Calculated properties

Al2O6W (P-31m) was studied in r2SCAN, where its mean Al on-site force constant equals 309 N/m, its mean W on-site force constant equals 646 N/m and its mean O on-site force constant equals 277 N/m.

BaMnSe3Sr (Pnma) was studied in r2SCAN+rVV10, where its mean Ba on-site force constant equals 76 N/m, its mean Sr on-site force constant equals 62 N/m, its mean Mn on-site force constant equals 101 N/m and its mean Se on-site force constant equals 83 N/m.

Ba2S5W (I4mm) was studied in r2SCAN+rVV10, where its mean Ba on-site force constant equals 53 N/m, its mean W on-site force constant equals 379 N/m and its mean S on-site force constant equals 126 N/m.

Within r2SCAN+U, Ca3Mo2Si3O12 (Ia-3d) is found to have a mean Ca on-site force constant of 127 N/m, a mean Mo on-site force constant of 400 N/m, a mean Si on-site force constant of 689 N/m and a mean O on-site force constant of 281 N/m.